Simulation summary

Formula; Space group; Case; Functional; Remark; Result
gaseous TeCl(OiPr); -; -; PBE0-D3(BJ); -; "Te-Cl distance (centre to ligand) 2.338 Å; Te-O distance (centre to ligand) 1.930 Å; intrinsic atomic orbital charge on the central Te 0.72 e; Bader charge on the central Te 1.01 e"
conversion of [VO₂(OH)₂]⁻ to [VO₂Cl(OH)]⁻ in water that consumes one Cl⁻ and one H⁺ and releases one H₂O; -; -; ωB97M-V/SMD//B3LYP-D4 with 12 explicit outer waters plus a DLPNO-CCSD(T) correction found without them; "not checked against measurements, and ωB97M-V/SMD's mean absolute error on binding constants is 1.8 log units; a large T1 diagnostic"; log10 of the equilibrium constant at 25 °C 3.8
non-crystalline HfO₂ with 6.7 surface OH groups per square nanometer; -; Hf(NO3)4 adsorbed, A = 1.19 nm² per cell; r²SCAN+rVV10; "a lower, reacted state exists; one patch of a glass that a learned potential made"; "change in the cell's dipole moment on adsorption (positive if its positive end points outward) -0.63 e Å; zero-point correction to the adsorption energy 0.07 eV; harmonic entropy of adsorption (250 °C, 1 bar) -246 J/(mol K)"
amorphous Si₃N₄ surface with 4.3 NH₂ nm⁻² and 4.3 NH nm⁻²; -; "reaction N-H* + MoCp2H2 → N-MoH2(C5H5)* + CpH (MoCp2H2 = bis(cyclopentadienyl)dihydridomolybdenum) at a full inhibitor layer of acetylacetone (enol) (bound by Hacac + NH2* → C5H7O2* + NH3; 3.4 per nm²), A = 1.16 nm² per cell"; optB88-vdW//r²SCAN+rVV10; "not checked against measurements; a structure isn't fully relaxed; from a constrained structure, not a true saddle; its edge-sharing tetrahedra may be unusually reactive; one patch of a glass that a learned potential made; the slab has a lower form"; "transition-state energy (relative to the separated reactants) 7.01 eV; activation barrier (from the adsorbed state) 7.83 eV; shift of the transition-state energy by the inhibitor (inhibited less uninhibited surface, each at its best site) 5.89 eV"
dissociative ionization of gaseous AlF(NH₂) to AlF⁺ + NH₂ + 2e⁻ by electron impact; -; -; r²SCAN-D4//ωB97X-D3(BJ); not checked against measurements; thermochemical threshold energy at 0 K 11.93 eV
the gas-phase dissociation Ir(iPr-amd)(CO)2⁺ → Ir(iPr-amd)(CO)⁺ + CO; -; iPr-amd: N,N'-diisopropylacetamidinato; ωB97M-V//ωB97X-D3(BJ); not checked against measurements; dissociation energy at 0 K 2.15 eV
gas-phase reaction PH2(NEtMe) → PH2 + NEtMe; -; -; a collision-limit estimate on CCSD(T)//PBE0-D3(BJ); not checked against measurements; "log10 of an upper bound on the high-pressure rate constant in s⁻¹ (200 °C) -11.1; log10 of an upper bound on the high-pressure rate constant in s⁻¹ (300 °C) -5.9; log10 of an upper bound on the high-pressure rate constant in s⁻¹ (400 °C) -2.2"
van der Waals stack of 4 MoS₂ monolayers in the order AbA, BcB, CaC, BcB; -; stacking listed bottom to top, anions in uppercase; rev-vdW-DF2; not checked against measurements; "mean electrostatic potential at layer 2's atoms minus layer 1's (from the bottom) -52.9 mV; mean electrostatic potential at layer 3's atoms minus layer 2's (from the bottom) -61.4 mV; mean electrostatic potential at layer 4's atoms minus layer 3's (from the bottom) 51.1 mV"
diamond cubic Si; -; complex of B on a lattice site and a Ni interstitial defect, energetically preferred configuration in each charge state; HSEsol; -; "relaxation volume (charge -1, Fermi level at the valence band top) -15.1 Å³; relaxation volume (charge -1, Fermi level at the conduction band bottom) -12.3 Å³; slope of the formation energy with tensile biaxial strain in the (001) plane (charge -1, Fermi level at the valence band top) 117 meV/%; slope of the formation energy with tensile strain under uniaxial stress along [110] (charge -1, Fermi level at the valence band top, minimum over orientations) 52 meV/%; slope of the formation energy with tensile strain under uniaxial stress along [110] (charge -1, Fermi level at the valence band top, maximum over orientations) 57 meV/%"
gas-phase dissociative ionization e⁻ + dmap → (CH3)2NCH2C(O)CH3⁺ + H + 2 e⁻; -; parent molecule: 1-dimethylamino-2-propoxyl radical; PBE0-D3(BJ)//ωB97X-D3(BJ); not checked against measurements; thermochemical threshold energy at 0 K 8.18 eV
a-InGaZnO (In:Ga:Zn = 5:1:6); -; "O atom (bonded to 1 In and 3 Zn; 2.96 Å from the defect) at an O vacancy holding one H (charge -1; as H on metal; the missing O was bonded to 2 In and 2 Zn; nearest metals Zn at 1.8 Å, In at 2.0 Å, Zn at 2.3 Å, In at 2.7 Å and In at 3.7 Å)"; HSE06 on r²SCAN geometries; "such values missed their lab check; a learned potential made the glass; it may ionize in a larger cell; metals trap two of the electrons, and in HSE06 such forms are almost never as stable as charge +1; the sign means little, as η is near 1"; quadrupole coupling C_Q of ¹⁷O -2.54 MHz
thermal ALD of Ru on Ru(0001) from [RuCl2(CO)3]2, then CH3CH(CH3)OH; -; doses: 10 Pa for 2 s then 100 Pa for 10 s, with 5 s purges; a mean-field microkinetic model on rev-vdW-DF2 (worse than guessing on published processes); "this model missed its lab check; the model has no sink for the precursor's carbon, so any that stays limits growth; by-products leave only because the model's crowding weakens their binding; unlimited, CVD-like growth from an endless supply of gas"; "net Ru growth per cycle (300 °C) 0.37 atoms/nm²; net Ru growth per cycle (400 °C) 18 atoms/nm²"
interstitial H in amorphous In-Ga-Zn oxide (In:Ga:Zn = 1:3:2); -; Fermi level at the conduction band minimum, against ½H2; HSE06 (relaxed in HSE06); "a learned potential made the glass; not checked against measurements"; "standard deviation over samples of the formation energy at the most stable site (charge +1) 0.17 eV; standard deviation over samples of the formation energy at the most stable site (charge -1, counting only the hydride at -1) 0.13 eV"
F–H bond scission of HF* to F* + H* over the Ni/Si termination of NiSi(111); -; -; rev-vdW-DF2; not checked against measurements; reaction energy (each species adsorbed separately) -2.13 eV
elementary step *SiH₂OC(CH₃)(CHC(CH₃)(O)) → *SiHOC(CH₃)(CHC(CH₃)(O)) + *H over Ru/Si-terminated RuSi(110) (CsCl type); -; -; harmonic transition-state theory on r²SCAN+rVV10//rev-vdW-DF2; the same calculation in rev-vdW-DF2 missed its lab check on barriers; "log10 of the forward rate constant in s⁻¹ (200 °C) 8.3; log10 of the forward rate constant in s⁻¹ (300 °C) 9.2; log10 of the forward rate constant in s⁻¹ (400 °C) 9.9; log10 of the backward rate constant in s⁻¹ (300 °C, per site at unit coverages) 10.3"
clean Si(001) 2×1; -; "reaction P (second layer) + Si (top layer) → P (top layer) + Si (second layer) (direct exchange between the top two layers; the two bonded atoms swap places directly, with no adatom or vacancy to help), A = 2.36 nm² per surface cell"; transition-state theory on HSE06-D3(BJ)//r²SCAN+rVV10; "not checked against measurements; a bare dimer is flat rather than buckled in some state; its electronic state is in doubt"; "log10 of the rate constant of crossing the barrier in s⁻¹ (400 °C) 1.7; log10 of the rate constant of crossing the barrier in s⁻¹ (600 °C) 4.3; log10 of the rate constant of crossing the barrier in s⁻¹ (800 °C) 6.0; log10 of the rate constant of crossing the barrier in s⁻¹ (1000 °C) 7.2"
transition state of the gas-phase addition MoO2(acac)2 + H2 → MoH(O)(acac)2(OH); -; "singlet path; acac: acetylacetonate"; ωB97X-D3(BJ); -; "magnitude of the imaginary frequency 1656 cm-1; Mo-H distance (additional bond between the two reactants) 1.85 Å; Mo-H Mayer bond order (additional bond between the two reactants) 0.23; total Hirshfeld charge on the first reactant's atoms -0.04 e"
interfacial Ta in the Mo(110)/N-TaN(0001) coincidence interface (N-terminated TaN, WC structure type); -; areal solute density 1/1.05 nm⁻², commensurate 15:14 surface cells, θ = 0.4°, ε(TaN) = 1.4%, -0.7%; r²SCAN; "this method missed its lab check; an idealized interface, with no sites tried inside the TaN; the fracture surfaces are metastable"; "Rice-Wang change in the work of separation per solute atom (negative if embrittling) (solute on the TaN fracture surface) -1.27 eV; change in the work of separation per area (solute on the TaN fracture surface) -0.19 J/m²"
gas-phase reaction CF3Cl → CF3 + Cl; -; -; a collision-limit estimate on ωB97M(2)//PBE0-D3(BJ); not checked against measurements; "log10 of an upper bound on the high-pressure rate constant in s⁻¹ (200 °C) -22.6; log10 of an upper bound on the high-pressure rate constant in s⁻¹ (300 °C) -15.7; log10 of an upper bound on the high-pressure rate constant in s⁻¹ (400 °C) -10.8"
clean Cu(111); -; "reaction Ru(EtCp)2 → Ru(EtCp)* + EtCp* (Ru(EtCp)2 = bis(ethylcyclopentadienyl)ruthenium) at a full inhibitor layer of butylphosphonic acid (bound by BuPO3H2 → PC4H10O3* + ½ H2; 5.4 per nm²), A = 1.48 nm² per cell"; r²SCAN+rVV10; "not checked against measurements; a surface atom is drawn up, over an unknown barrier; from a constrained structure, not a true saddle"; "transition-state energy (relative to the separated reactants) 4.32 eV; activation barrier (from the adsorbed state) 4.92 eV; shift of the transition-state energy by the inhibitor (inhibited less uninhibited surface, each at its best site) 4.46 eV"
Si–Si bond scission by HF₂⁻ in water for the silicon model cluster Si(OH)₃–SiH₂OH; -; associative pathway, 3 additional explicit waters, etchant concentration 1 mol/L; ωB97M-V/C-PCM//B3LYP-D4; this method missed its lab check; Gibbs energy of the product complex relative to the separated reactants (25 °C) -136.2 kJ/mol
Ta₃AlC₂ MAX phase; -; r²SCAN geometry; GGA-PBEsol; -; mean Fermi velocity 4.77 ×10⁵ m/s
FeB-type TiSi; Pnma; -; RPBE; not checked against measurements; "ballistic conductance per area (across the (001) plane) 0.232 ×10¹⁵ S/m²; ballistic conductance per area (across the (100) plane) 0.236 ×10¹⁵ S/m²; ballistic conductance per area (across the (010) plane) 0.247 ×10¹⁵ S/m²; ballistic conductance per area (across the (110) plane) 0.242 ×10¹⁵ S/m²; ballistic conductance per area (across the (101) plane) 0.239 ×10¹⁵ S/m²; ballistic conductance per area (across the (011) plane) 0.246 ×10¹⁵ S/m²"
thermal atomic layer deposition of Rh on Rh(111) from Rh(acac)(CO)₂ and N₂H₄, with the metal precursor dosed first; -; doses: 10 Pa for 2 s then 100 Pa for 10 s, with 5 s purges, acac: acetylacetonate; a mean-field microkinetic model on rev-vdW-DF2 (worse than guessing on published processes); "this model missed its lab check; the model has no sink for the precursor's carbon, so any that stays limits growth; no growth of Rh, with solid C favoured; that may be false, as this functional puts deposition too far uphill; not yet steady"; net Rh growth per cycle (100 °C) 0.011 atoms/nm²